First-principles data

formula & space group & case & functional & remark & substitution energy [eV] \\
\hline
tetragonal silver indium sulfide & - & Ga atom occupying an In lattice site, 1 in 10 & PET-OMat-S (machine-learned potential) & - & -0.24 \\
ThIrAl & P31m & Ni substituting for Ir (next to 3 Al and 6 Th), 1 in 9 & r2SCAN+rVV10 & - & 1.24 \\
In3GaAs4 & Amm2 & Ge substituting for As (site 4 of 5), 1 in 16 & r²SCAN & - & 1.44 \\
hexagonal ZrCuSn & P$\bar{6}$m2 & Pb atom occupying a Sn lattice site, 1 in 12 & PET-OMAD-S (machine-learned potential) & - & 0.89 \\
trigonal CoCuIn$_{3}$ & P3m1 & Al atom occupying an In lattice site (next to 3 Co and 3 Cu), 1 in 18 & r²SCAN & - & -0.56 \\
rhombohedral Ge$_{2}$SeTe & R3m & As atom occupying a Te lattice site, 1 in 7 & r²SCAN & - & 0.49 \\
CaYPt2 & Fm-3m & Al substituting for Pt, 1 in 16 & HSE06 & doubtful & 2.07 \\
In4Al4P5Sb3 & Pm & S substituting for P (site 4 of 5), 1 in 10 & PET-OMat-S (machine-learned potential) & - & -0.28 \\
monoclinic GaAlS$_{2}$Se & Cm & Cd atom occupying an Al lattice site, 1 in 6 & r2SCAN+rVV10 & doubtful: it includes the strain energy of another functional's geometry & 2.17 \\
monoclinic gallium(III) selenide & - & Mo atom occupying a Ga lattice site (site 1 of 2), 1 in 12 & HSE06 & - & 2.40 \\
TaW3S2Se6 & Pm & Sb substituting for Se (site 5 of 6), 1 in 12 & r2SCAN+D3(BJ) & - & 2.21 \\
A15 triniobium tin & - & Ni atom occupying a Sn lattice site, 1 in 8 & r²SCAN & - & 1.33 \\
tetragonal CaY$_{2}$In$_{9}$ & P4/mmm & Mg atom occupying an In lattice site (site 1 of 4), 1 in 18 & r²SCAN & - & 0.05 \\
tetragonal Ba$_{3}$Mg$_{2}$Zn & P4/mmm & Cd atom occupying a Zn lattice site, 1 in 4 & PBEsol & - & -0.35 \\
tetragonal Hf$_{3}$Ge$_{2}$ & P4/mbm & W atom occupying a Hf lattice site (6-fold site), 1 in 18 & PBEsol & - & 1.63 \\
tetragonal Sn$_{3}$Si$_{5}$ & I$\bar{4}$2m & Bi atom occupying a Sn lattice site (site 2 of 2), 1 in 15 & r²SCAN & doubtful & 1.14 \\
hexagonal Mn$_{3}$Al$_{10}$ & P6$_{3}$/mmc & Zn atom occupying a Mn lattice site, 1 in 6 & LDA & doubtful: it includes the strain energy of another functional's geometry & 1.25 \\
Pb7SnS8 & I4/mmm & Sb substituting for Pb (site 1 of 2), 1 in 14 & PET-OMAD-S (machine-learned potential) & - & 1.02 \\
monoclinic Hf$_{3}$PTe$_{3}$ & P2$_{1}$/m & Se atom occupying a Te lattice site (4-fold site), 1 in 12 & r²SCAN & - & -0.76 \\
hexagonal LuCuSi & P6$_{3}$/mmc & Ca atom occupying a Lu lattice site, 1 in 8 & PBEsol & - & 0.77 \\
hexagonal TaMo$_{3}$C$_{2}$N$_{2}$ & P$\bar{6}$m2 & Cl atom occupying a C lattice site, 1 in 8 & SCAN+rVV10 & doubtful: it includes the strain energy of another functional's geometry & 1.88 \\
In2BiO5 & C2/c & N substituting for O (next to 2 Bi and 2 In), 1 in 20 & MACE-MPA-0 (machine-learned potential) & - & 3.99 \\
monoclinic YCuTe$_{2}$ & P2/m & As atom occupying a Te lattice site (next to 2 Cu), 1 in 16 & r2SCAN+SOC & doubtful: it includes the strain energy of another functional's geometry & 0.72 \\
VSb2Se4 & P-1 & W substituting for V (site 1 of 2), 1 in 4 & vdW-DF-C09 & doubtful: it includes the strain energy of another functional's geometry & 2.65 \\